Calculated properties

r2SCAN+rVV10 gives Cu3 Ge2 O6 Zn1 (space group No. 99) (same cell size and shape as Ge2Sn3ZnO6) (remark: doubtful) a net magnetization of 0.05 μ_B/atom. optB86b-vdW gives ZrAl3-type MnPd3 (remark: not the ground state) a net magnetization of 1.14 μ_B/atom. DFT (r2SCAN) gives Se4 V3 (space group No. 2) (+2.25% axial strain along [100] at fixed cross-section) a net magnetization of 0.00 μ_B/atom. hybrid DFT (HSE06) predicts that Mn1 Se3 V1 (space group No. 11) (biaxially strained by +2.25% in the (001) plane, cell otherwise fixed) has a net magnetization of 0.00 μ_B/atom.